First-principles data

Q: What does HSE06 ΔSCF on r²SCAN+rVV10 geometries give for a surface O atom (bonded to 2 Hf, and to Ge of the adsorbate; 0.7 Å below the adsorbate-free surface's top heavy atom) beside reacted GeCl4 (split into Cl3Ge (on Hf and O) and Cl (on Hf)) on hydroxylated (-111) surface of monoclinic HfO2 with 2.3 terminal and 2.3 bridging OH groups per nm² (adsorption density 0.76 nm⁻²) (remark: its lab check passed, but had no case like this; other products may be lower)?
A: The binding energy E_b of the oxygen 1s level with respect to the vacuum level of the surface without adsorbates (calibrated to one measured line) is 535.41 eV and the O 1s relative binding energy (substrate line set to zero) is 0.22 eV.

Q: What does PBEsol ΔSCF on r²SCAN+rVV10 geometries give for a surface O atom (bonded to H and Ga, and to Ti of the adsorbate; 0.3 Å below the adsorbate-free surface's top heavy atom) beside the adsorbed product of the step O-H* + Ti(NMe2)4 → O-Ti(NMe2)3* + HNMe2 on hydroxyl-terminated beta-Ga2O3 (010) surface carrying 5.8 OH/nm² at terminal sites and 5.8 OH/nm² at bridging sites (adsorption density 0.73 nm⁻²) (remark: its lab check passed, but had no case like this; the product may have lower forms)?
A: The binding energy E_b of the oxygen 1s level with respect to the vacuum level of the surface without adsorbates (calibrated to one measured line) is 537.09 eV and the O 1s relative binding energy (substrate line set to zero) is 1.32 eV.

Task: estimate the HSE06 ΔSCF on r²SCAN+rVV10 geometries result for a surface O atom (bonded to H and 2 Al, and to Al of the adsorbate; 0.1 Å above the adsorbate-free surface's top heavy atom) beside the adsorbed product of the step O-H* + O-AlMe(OiPr)* → (O)2Al(OiPr)* + CH4 (earlier: AlMe2(OiPr) monomer binds at O-H and loses Me as CH4) on hydroxylated α-Al2O3(0001) (15.3 bridging OH/nm²) (adsorption density 0.73 nm⁻²) (remark: its lab check passed, but had no case like this; the product may have lower forms).
Answer: binding energy E_b of the oxygen 1s level with respect to the vacuum level of the surface without adsorbates (calibrated to one measured line) 537.06 eV and O 1s relative binding energy (substrate line set to zero) 2.91 eV

Q: What does r²SCAN ΔSCF on r²SCAN+rVV10 geometries give for an O atom (bonded to C, and to 2 Zn of the surface) of intact adsorbed hexafluoroacetylacetone (enol) on hydroxylated wurtzite ZnO(0001) (5.6 bridging OH/nm²) (adsorption density 0.92 nm⁻²) (remark: its lab check passed, but had no case like this; the slab has an unscreened polarization field; the slab's own field lowers the top's lines by roughly 0.2 eV against the substrate's; a bond of the surface opens)?
A: The binding energy E_b of the oxygen 1s level with respect to the vacuum level of the surface without adsorbates (calibrated to one measured line) is 534.52 eV, the O 1s relative binding energy (substrate line set to zero) is 1.25 eV and the O 1s CLS in the initial-state approximation, relative to the substrate peak is 0.49 eV.

Q: What does HSE06 ΔSCF on r²SCAN+rVV10 geometries give for a surface O atom (bonded to H and Ge, and to Ga of the adsorbate; 0.1 Å below the adsorbate-free surface's top heavy atom) beside the adsorbed product of the step O-H* + GaMe3 → O-GaMe2* + CH4 on OH- and H-passivated Ge(100)-2×1 (one of each per dimer, OH lining one side of the row and H the other) (adsorption density 0.78 nm⁻²) (remark: its lab check passed, but had no case like this; the product may have lower forms)?
A: The binding energy E_b of the oxygen 1s level with respect to the vacuum level of the surface without adsorbates (calibrated to one measured line) is 536.89 eV.

Q: What does PBEsol ΔSCF on r²SCAN+rVV10 geometries give for a surface O atom (bonded to Si, and to Hf of the adsorbate; 0.4 Å below the adsorbate-free surface's top heavy atom) beside the adsorbed product of the step O-Hf(NEtMe)3* + O → O-HfO(NEtMe)2* + NEtMe (earlier: Hf(NEtMe)4 binds at O-H and loses NEtMe as HNEtMe) on low-cristobalite SiO2 (101) facet terminated by single silanols at 4.9/nm² (adsorption density 0.61 nm⁻²) (remark: its lab check passed, but had no case like this; the product may have lower forms)?
A: The binding energy E_b of the oxygen 1s level with respect to the vacuum level of the surface without adsorbates (calibrated to one measured line) is 536.65 eV and the O 1s relative binding energy (substrate line set to zero) is -1.29 eV.

Q: What does PBEsol ΔSCF on r²SCAN+rVV10 geometries give for an O atom (in C3H8O2Ti; bonded to C and Ti) of the adsorbed product of the step (O)2Ti(OiPr)2* + H2O → (O)2Ti(OH)(OiPr)* + iPrOH (earlier: Ti(OiPr)4 binds at O-H and loses OiPr as iPrOH, then the grafted group loses OiPr as iPrOH to another O-H) on hydroxylated anatase TiO2(001), with 4.7 terminal OH per nm² (coverage 0.78 per nm²) (remark: its lab check passed, but had no case like this; the real surface's full reconstruction is left out; the product may have lower forms)?
A: The binding energy E_b of the oxygen 1s level with respect to the vacuum level of the surface without adsorbates (calibrated to one measured line) is 536.57 eV and the O 1s relative binding energy (substrate line set to zero) is 0.89 eV.

Q: What does r²SCAN ΔSCF on r²SCAN+rVV10 geometries give for a surface O atom (bonded to H and In, and to Si of the adsorbate; 0.8 Å above the adsorbate-free surface's top heavy atom) beside the adsorbed product of the step O-H* + Si2Cl6 → O-Si(SiCl3)Cl2* + HCl (SiCl3 = trichlorosilyl) on hydroxylated bixbyite In2O3(111), with 3.4 bridging OH per nm² (coverage 0.56 per nm²) (remark: its lab check passed, but had no case like this; the product may have lower forms)?
A: The binding energy E_b of the oxygen 1s level with respect to the vacuum level of the surface without adsorbates (calibrated to one measured line) is 536.44 eV, the O 1s relative binding energy (substrate line set to zero) is 2.57 eV, the O 1s CLS in the initial-state approximation, relative to the substrate peak is 1.23 eV and the relaxation contribution to the O 1s chemical shift with respect to the substrate peak is 1.34 eV.

Task: estimate the r²SCAN ΔSCF on r²SCAN+rVV10 geometries result for an O atom (in C2H5O; bonded to C, and to 3 Ti of the surface) of reacted EtOH (split into C2H5O (on Ti) and H (on Ti)) on clean Ti(0001) surface (adsorption density 0.84 nm⁻²) (remark: its lab check passed, but had no case like this; other products may be lower).
Answer: binding energy of the O 1s photoemission line (zero at the Fermi level, calibrated using one measured line) 532.33 eV

Task: estimate the HSE06 ΔSCF on r²SCAN+rVV10 geometries result for a surface O atom (bonded to 3 Cu, and to Hf of the adsorbate; 0.1 Å above the adsorbate-free surface's top heavy atom) beside intact adsorbed HfCp(NMe2)3 on bare Cu2O(111) (coverage 0.81 per nm²) (remark: its lab check passed, but had no case like this; another termination may be more stable; the surface is metastable, as it has a lower form; partly dissociated, with a bond stretched by over 18%).
Answer: binding energy E_b of the oxygen 1s level with respect to the vacuum level of the surface without adsorbates (calibrated to one measured line) 536.07 eV and O 1s relative binding energy (substrate line set to zero) 0.39 eV

Q: What does r²SCAN ΔSCF on r²SCAN+rVV10 geometries give for an O atom (in a molecule with no bond to the surface; bonded to C and Si) of intact adsorbed SiMe3(OEt) on 0.25 ML O(hcp)/Ru(0001)-(2×2) (adsorption density 0.99 nm⁻²) (remark: its lab check passed, but had no case like this)?
A: The binding energy of the O 1s photoemission line (zero at the Fermi level, calibrated using one measured line) is 531.75 eV.

Task: estimate the LAK ΔSCF on r²SCAN geometries result for an O atom (bonded to 4 Al at 1.84 to 2.08 Å; 2.5 Å from the defect's centre; 4.4 Å into the amorphous Al2O3 from the electrode's outer plane) at an O vacancy (3.7 Å into the amorphous Al2O3 from the electrode's outer plane) in a stack of Mo(110)–amorphous Al2O3–Mo(110) junction with O added at an areal density of 6.2 nm⁻² (remark: atoms' shifts narrowly missed their lab check; one small model of the interface; the stack has a lower, rebuilt form; the oxide's binding energies are probably too high).
Answer: O 1s CEBE (zero at E_F, scale calibrated to one measured line) 533.17 eV

Task: estimate the r²SCAN ΔSCF on r²SCAN+rVV10 geometries result for an O atom (in C4H10AlO; bonded to C and Al, and to Al of the surface) of reacted AlMe2(OiPr) (split into C4H10AlO (on Al and N) and CH3 (on Al)) on clean (10-10)-oriented AlN surface (adsorption density 0.59 nm⁻²) (remark: its lab check passed, but had no case like this; other products may be lower).
Answer: binding energy E_b of the oxygen 1s level with respect to the vacuum level of the surface without adsorbates (calibrated to one measured line) 537.22 eV

Task: estimate the LAK ΔSCF on r²SCAN geometries result for an O atom (bonded to 1 H at 0.97 Å, 1 Ti at 2.06 Å and 1 Ta at 2.13 Å; bonded to the added H; 2.0 Å into the amorphous Ta2O5 from the electrode's outer plane) at interstitial H (2.4 Å into the amorphous Ta2O5 from the electrode's outer plane) in a stack of TiN(001)/a-Ta2O5/TiN(001) (+5.2 O/nm²) (remark: atoms' shifts narrowly missed their lab check; one small model of the interface; the oxide's binding energies are probably too high).
Answer: O 1s CEBE (zero at E_F, scale calibrated to one measured line) 531.76 eV

Q: What does r²SCAN ΔSCF on r²SCAN+rVV10 geometries give for an O atom (in CH3O2; bonded to H and C) of reacted HCOOH (turned into CH3O2 (with H from the slab, on Si)) on Si(110) with a full monolayer of H, one bound to each top Si atom (adsorption density 0.80 nm⁻²) (remark: other products may be lower)?
A: The binding energy E_b of the oxygen 1s level with respect to the vacuum level of the surface without adsorbates (calibrated to one measured line) is 537.79 eV.

Task: estimate the r²SCAN ΔSCF on r²SCAN+rVV10 geometries result for a surface O atom (bonded to Ir, and to S of the adsorbate; 0.9 Å above the adsorbate-free surface's top heavy atom) beside reacted SOCl2 (split into ClOS (on Ir and O) and Cl (on Ir)) on Ir(111) with a quarter monolayer of O adsorbed at fcc hollows in a (2×2) pattern (adsorption density 0.98 nm⁻²) (remark: other products may be lower).
Answer: binding energy of the O 1s photoemission line (zero at the Fermi level, calibrated using one measured line) 530.82 eV

Task: estimate the RPBE ΔSCF on r²SCAN+rVV10 geometries result for an O atom (in CO; bonded to C; O-C 1.21 Å) of the adsorbed product of the step Co(C5H5)(CO)* → Co(C5H5)* + CO* (earlier: CoCp(CO)2 dissociates at its bond to CO) on clean Al(111) surface (adsorption density 0.91 nm⁻²) (remark: its lab check passed, but had no case like this; the product may have lower forms).
Answer: binding energy of the O 1s photoemission line (zero at the Fermi level, calibrated using one measured line) 530.20 eV

Task: estimate the r²SCAN ΔSCF on r²SCAN+rVV10 geometries result for a surface O atom (bonded to H and Zr, and to Ti of the adsorbate; 0.9 Å above the adsorbate-free surface's top heavy atom) beside intact adsorbed TiCl4 on hydroxylated (-111) face of monoclinic-phase ZrO2 bearing 4.5 bridging OH groups per square nanometer (adsorption density 0.75 nm⁻²) (remark: its lab check passed, but had no case like this; a bond of the surface opens).
Answer: binding energy E_b of the oxygen 1s level with respect to the vacuum level of the surface without adsorbates (calibrated to one measured line) 536.44 eV, O 1s relative binding energy (substrate line set to zero) 1.78 eV, O 1s CLS in the initial-state approximation, relative to the substrate peak 0.91 eV and relaxation contribution to the O 1s chemical shift with respect to the substrate peak 0.87 eV

Task: estimate the r²SCAN ΔSCF result for an added O atom (bonded to 5 W at 1.93 to 2.31 Å; 2.5 Å into the electrode from the electrode's outer plane) at interstitial O (2.5 Å into the electrode from the electrode's outer plane) in a stack of monoclinic HfO2(010) sandwiched between W(110) electrodes (remark: atoms' shifts narrowly missed their lab check; one small model of the interface).
Answer: O 1s CEBE (zero at E_F, scale calibrated to one measured line) 532.22 eV

Task: estimate the RPBE ΔSCF on r²SCAN+rVV10 geometries result for a surface O atom (bonded to Pt, and to C of the adsorbate; 0.9 Å above the adsorbate-free surface's top heavy atom) beside reacted acetic acid (split into C2H3O (on O and Pt) and OH (on Pt)) on Pt(111) with a quarter monolayer of O adsorbed at fcc hollows in a (2×2) pattern (adsorption density 0.94 nm⁻²) (remark: other products may be lower).
Answer: binding energy of the O 1s photoemission line (zero at the Fermi level, calibrated using one measured line) 530.83 eV